Calculated properties

crystal	symmetry	case	functional	remark	result
bixbyite indium oxide	Ia$\bar{3}$	complex of zirconium at the indium position and the fluorine interstitial, q = +1, S = 1/2, 6-fold coordinated In site with a mean O–In distance of 2.19 Å, approximate C1 symmetry	HSE06	a lower, rearranged state exists	spin population summed over all F atoms 0.07 electrons; spin population summed over all In atoms -0.01 electrons; spin population summed over all O atoms 0.96 electrons; spin population summed over all Zr atoms -0.01 electrons
ordered Hf$_{0.5}$Zr$_{0.5}$O$_2$	Pc	complex of fluorine at the oxygen position and lanthanum at the zirconium position, polar orthorhombic phase, alternating Hf/Zr (001) layers, charge state -1, S = 1/2, O site coordinated by 1 Hf and 2 Zr (average distance 2.11 Å), approximately C1 symmetry	DD-PBE0 on HSE06 geometries	this charge is never the stable one	spin population summed over all F atoms 0.02 electrons; spin population summed over all Hf atoms 0.10 electrons; spin population summed over all La atoms 0.00 electrons; spin population summed over all O atoms 0.28 electrons; spin population summed over all Zr atoms 0.59 electrons
wurtzite gallium nitride	P6$_3$mc	complex of manganese at the gallium position and the fluorine interstitial, -1 charge state, spin-2, near-Cs symmetry	DD-PBE0 on HSE06 geometries	-	spin population summed over all F atoms 0.01 electrons; spin population summed over all Ga atoms 0.09 electrons; spin population summed over all Mn atoms 3.73 electrons; spin population summed over all N atoms 0.17 electrons
sinoite (disilicon dinitride oxide)	-	complex of fluorine at the oxygen position and antisite oxygen on the nitrogen sublattice, +1 charge state, S = 1/2, symmetry close to C1	DD-PBE0 on HSE06 geometries	this charge is never the stable one	spin population summed over all F atoms 0.12 electrons; spin population summed over all N atoms 0.13 electrons; spin population summed over all O atoms 0.15 electrons; spin population summed over all Si atoms 0.60 electrons